## Ni interstitial in a-LaAlO3, averaged over the lowest-energy site in each cell
r2SCAN results
remark: not checked against measurements; a learned potential made the glass
transition level ε(3+/2+) measured from the VBM: 0.31 eV
transition level ε(2+/+) measured from the VBM: 2.23 eV
transition level ε(+/0) measured from the VBM: 2.59 eV

## a shorted capacitor of wurtzite Al0.67Sc0.33N (0001) on Pt(111) and under Hf-ended HfN(111), 8 cation planes thick, ordered alloy with zigzag chains of the rarer cation, fcc Pt and rock-salt HfN strained to fit the film, abrupt single-domain model
r2SCAN+rVV10 results
remark: not checked against measurements; such voltages were far off in lab checks, mostly with the wrong sign
built-in bias Vbi (TE minus BE electron barrier, D = 0): -1.33 V

## (110) surface of ZnF2, ligand transfer F* + AlCl(CH3)2 → Cl* + AlF(CH3)2, which hands Cl to a top Zn atom (originally bonded to 5 F; already with 1 Cl in place of as many F), in-plane supercell area: 1.65 nm2
HSE06-D3(BJ)//r2SCAN+rVV10 results
remark: not checked against measurements; other bonds change too; the product has a lower form
reaction energy from the separated reactants to the separated products: 0.34 eV
desorption energy of the product molecule: 2.02 eV

## bare wurtzite ZnO(10-10), ordered monolayer of the amine C8H19N (R-NH2 → RNH2*, R = octyl), surface density 4.47 molecules per nm², 3 in each cell
BEEF-vdW on rev-vdW-DF2 geometries results
remark: this kind of calculation missed its lab check; such changes were mostly too negative
work function shift ΔΦ on coating (vacuum-level step, excluding band bending): -2.57 eV

## amorphous oxide of Ga and Zn in the atomic ratio 2:1, H atom (neighbours Ga at 1.69 Å (which has 2 O), Zn at 1.83 Å (4 O); nearest O at 2.58 and 2.77 Å) at an O vacancy holding one H (charge 0; as H on metal; the missing O was bonded to 2 Ga and 1 Zn; nearest metals Zn at 1.7 Å, Ga at 2.1 Å, Ga at 2.5 Å, Ga at 3.0 Å and Ga at 3.2 Å)
HSE06 on r2SCAN geometries results
remark: not checked against measurements; a learned potential made the glass; it may ionize in a larger cell; this form is never the stable one in HSE06
A_iso(¹H): 103 MHz
smallest-magnitude principal value of the ¹H hyperfine tensor: 96.0 MHz
principal ¹H hyperfine coupling constant of intermediate magnitude: 98.0 MHz
strongest principal hyperfine coupling to the hydrogen-1 nucleus: 114 MHz

## breakdown of CH2CCH already adsorbed on Al/Ru-terminated RuAl(110) into CH2C* and CH*
harmonic transition-state theory on optB88-vdW//rev-vdW-DF2 results
remark: the same calculation in rev-vdW-DF2 missed its lab check on barriers
log10 of the forward rate coefficient in s⁻¹ at 200 °C: 3.8
log10 of the forward rate coefficient in s⁻¹ at 300 °C: 5.4
log10 of the forward rate coefficient in s⁻¹ at 400 °C: 6.6
log10 of the backward rate constant in site⁻¹ s⁻¹ at 300 °C and unit coverages: 0.8

## a-As2Se3, reaction As-As + H2 → As-H + H-As of one molecule with one As-As bond, selected As–As bond, r = 2.54 Å, low TS energy, attacked As bound to 2 Se and 1 As, leaving As bound to 2 Se and 1 As at 84° and 99° to the bond
PBE0-D3(BJ) on r2SCAN+rVV10 geometries results
remark: a learned potential made the glass; the gap nearly closes, so one determinant may be unreliable
calculated Γ-point band gap of the cell at the transition state: 0.87 eV

## SiH3–Cl bond-breaking step SiH3Cl* → SiH3* + Cl* on Si-terminated Mo3Si(110) with 3.7 N(CH3)2 nm⁻² preadsorbed, periodic surface cell of 1.35 square nanometres
harmonic transition-state theory on optB88-vdW//rev-vdW-DF2 results
remark: the same calculation in rev-vdW-DF2 missed its lab check on clean surfaces' barriers; an adsorbed state may be short-lived; the layer rearranges into a higher form than its reference, and a lower one may exist; the search may have missed a lower arrangement of the layer
log10 of the forward rate coefficient in s⁻¹ at 200 °C: 7.9
log10 of the forward rate coefficient in s⁻¹ at 300 °C: 8.8
log10 of the forward rate coefficient in s⁻¹ at 400 °C: 9.4

## gaseous SbMe2Ph, name: dimethyl(phenyl)antimony
ωB97X-D3(BJ) results
shortest Sb–C bond length (central atom to ligand): 2.134 angstrom
longest center-to-ligand Sb–C distance: 2.140 angstrom
smallest C–Sb–C valence angle: 95 °
maximum C-Sb-C angle: 96 °

## the aqueous reaction HF + SnF3(OSi(OH)3) → Si(OH)4 + SnF4, undissociated molecules at 1 mol/L in pure water, no explicit solvent
LC-ωPBE-D3(BJ)/SMD//B3LYP-D4 results
remark: checked against only a few measurements; the continuum hydrates HF too weakly
Gibbs free energy of reaction at 25 °C: -12.3 kJ mol⁻¹

## non-crystalline In–Ga–Zn oxide with [In]:[Ga]:[Zn] = 1:2:1, Zn atom (bonded to 5 O; 3.34 Å from the defect) at an O vacancy holding two H (charge 0; as two H on metals; the missing O was bonded to 2 Ga and 1 Zn; nearest metals Ga at 1.7 Å, Zn at 2.6 Å, Ga at 2.6 Å, Ga at 3.1 Å and Ga at 3.1 Å)
r2SCAN results
remark: such values missed their lab check; a learned potential made the glass; includes a lasting rearrangement of the glass
nuclear quadrupole coupling constant C_Q of ⁶⁷Zn: 23.3 MHz
asymmetry parameter of the nuclear quadrupole interaction: 0.66

## C (space group Fd-3m), Al on C's site next to N on C's site, in its lowest form at each charge
HSE06 results
hydrostatic strain-induced shift in formation energy for charge state q = 0 at ΔV/V = -1.5%: 410 meV
hydrostatic strain-induced shift in formation energy for charge state q = 0 at ΔV/V = +1.5%: -402 meV
change in defect formation energy at -2% biaxial strain in the (001) plane, most favorable orientation, charge state 0: 949 meV
change in defect formation energy at +2% biaxial strain in the (001) plane, most favorable orientation, charge state 0: -955 meV
E_form(ε = -1%) − E_form(ε = 0), uniaxial σ ∥ [110], q = 0, lowest-energy orientation: 224 meV
E_form(ε = +1%) − E_form(ε = 0), uniaxial σ ∥ [110], q = 0, lowest-energy orientation: -247 meV

## clean C54-TiSi2(001) slab, surface Ti atom (bonded to 8 Si, and to N of the adsorbate; 0.1 Å above the adsorbate-free surface's top heavy atom; one of 2 alike) beside reacted TiCp(NMe2)3 (split into C6H18N3Ti (on Si and Ti) and C5H5 (on Ti)), adsorption density 0.64 nm⁻²
r2SCAN on r2SCAN+rVV10 geometries results
remark: the thin slab distorts; the surface is metastable, as it has a lower form; other products may be lower
initial-state Bader charge of Ti (no core hole): 1.39 e
Bader charge of Ti with the core hole (hole charge included): 0.98 e

## Ir(111)-supported Sb5 cluster, energetically preferred flat adsorption geometry
r2SCAN+rVV10 results
remark: the program warned about an electronic state
closest Sb···Sb contact within the cluster: 3.20 angstrom
min. distance to a surface iridium atom: 2.56 angstrom
net Bader charge of the cluster: 2.50 e
Hirshfeld-partitioned net spin moment on the supported cluster: 0.0 μB
E_adh (vs. isolated cluster at its as-adsorbed geometry, positive if bound): 18.73 eV

## an O vacancy with added F near the interface of GeO2 on Ge(001), 0.4 Å into the amorphous GeO2 from interface 1
HSE06 results
remark: one site in one model
net spin magnetic moment in charge state -1: 0.00 μB
minimum bond length at the F atom (F–Ge bond), charge state -1: 1.749 angstrom
IAO atomic charge of F for the defect in charge state -1: -0.52 e

## cubic indium oxide, Ga(In)–F(i) center, charge 0, spin 1/2, on the In site with 6 O at a mean 2.18 Å, about C1 symmetry, nucleus: O with 1 Ga at 2.12 Å and 3 In at 2.16 to 2.21 Å, 2.49 Å from the atom with the most spin
r2SCAN on HSE06 geometries results
remark: in a test radical the isotropic part was over 25% off the all-electron value
¹⁷O Fermi contact term: -29.5 MHz
¹⁷O anisotropic hfi parameter (A∥ − a)/2: -22.0 MHz

## the aqueous cleavage of the Si-Si bond of Si(SiH3)(OH)2-SiH3 (a cluster model of silicon) by HF, 2 further explicit waters, etchant at 1 mol/L, associative path
PBE0-D3(BJ)/SMD//B3LYP-D4 results
remark: this method missed its lab check
reactant-complex free energy at 25 °C, referenced to the free reactants: 14.3 kJ mol⁻¹
Gibbs energy change at 25 °C on going from the separated reactants to transition state 1 (Si-F formation accompanied by 2 H transfers): 59.4 kJ mol⁻¹
Gibbs energy of the addition intermediate at 25 °C measured from the isolated reactants: 55.2 kJ mol⁻¹
second transition-state free energy at 25 °C for silicon–silicon bond cleavage with 2 hydrogen transfers, referenced to infinitely separated reactants: 82.4 kJ mol⁻¹
product-complex free energy at 25 °C, referenced to the free reactants: -95.6 kJ mol⁻¹

## wurtzite gallium nitride (space group P6_3mc), Mg(Ga)–Mn(Ga) center, charge 0, spin 3/2, about Cs symmetry, nucleus: Mn with 4 N at 1.81 to 1.94 Å, part of the defect and with the most spin
DD-PBE0 on HSE06 geometries results
remark: not checked against measurements
manganese-55 quadrupolar coupling constant: 72.1 MHz

## crystalline BP (F-43m) containing 3.12 Se_P impurities per hundred P sites (1.3×10²¹ cm⁻³), periodic dopants in charge state q = 0, undoped lattice parameters from r2SCAN, w/o SOC
LAK on r2SCAN geometries results
remark: not checked against measurements
shift of the valence band maximum on doping, referenced to the host atomic cores: -0.073 eV
spectral weight PKm(k) of the valence band edge state: 99 %
proportion of the VBM wavefunction residing on Se: 1.4 %
shift of the conduction band minimum on doping, referenced to the host atomic cores: -0.094 eV
conduction-band-edge spectral weight after doping: 98 %
Se character of the CBM: 3.7 %

## amorphous In-Ga-Zn oxide (In:Ga:Zn = 3:1:1), Zn atom (bonded to 3 O; 3.97 Å from the defect) at an O vacancy holding one H (charge +1; as H on metal; the missing O was bonded to 2 In and 2 Zn; nearest metals Zn at 1.9 Å, Zn at 1.9 Å, In at 2.1 Å, In at 2.5 Å and Zn at 3.7 Å)
r2SCAN results
remark: not checked against measurements; a learned potential made the glass; without the cell's charged background, about 0.2 eV higher per unit of positive charge; with the core hole its sign may differ
initial-state Zn 1s core-level shift (CLS) from the mean Zn binding energy in the defect-free film: 0.96 eV
initial-state Zn 1s core-level binding energy shift relative to the same atom in the defect-free structure: 0.00 eV

## tantalum (space group Im-3m), Ta-site Mg at an edge dislocation with b ∥ ⟨100⟩, dislocation with b = ⟨100⟩ lying along ⟨011⟩ in the (011) slip plane, defect–image distance 9.3 Å along the line
PBEsol results
shortest interatomic distance to Mg at the core: 2.75 angstrom
q_Löwdin(Mg) at the dislocation core: 1.16 e
lowest-energy site to core center distance: 1.6 angstrom
excess Voronoi volume of its most stable site in the clean dislocation core: 23.6 %

## luzonite Ga0.75Al0.25As, Si(i) center, ordered alloy
DD-RSH-CAM results
remark: a lower state may be missing; this method missed its lab check
transition level ε(2+/0) measured from the VBM: 1.05 eV
transition level ε(2+/0) measured down from the CBM: 0.84 eV

## gas-phase dissociative electron attachment e⁻ + V(iPr)Cl3 → VCl3 + iPr⁻
CCSD(T)//ωB97X-D3(BJ) results
remark: not checked against measurements; some of this molecule's thresholds have a large triples correction
thermochemical onset at 0 K: 2.14 eV

## amorphous InGaZnO4 quenched at 3 K/ps, In atom (bonded to 6 O; 3.95 Å from the defect) at an O vacancy holding one H (charge -1; as H on metal; the missing O was bonded to 1 In, 1 Ga and 1 Zn; nearest metals Ga at 1.6 Å, In at 1.9 Å, Zn at 1.9 Å, Ga at 3.2 Å and In at 3.5 Å)
r2SCAN results
remark: not checked against measurements; a learned potential made the glass; metals trap two of the electrons, and in HSE06 such forms are almost never as stable as charge +1; includes a lasting rearrangement of the glass; without the cell's charged background, about 0.2 eV higher per unit of positive charge; with the core hole its sign may differ
initial-state In 1s core-level shift (CLS) from the mean In binding energy in the defect-free film: -0.35 eV
initial-state In 1s core-level binding energy shift relative to the same atom in the defect-free structure: -0.20 eV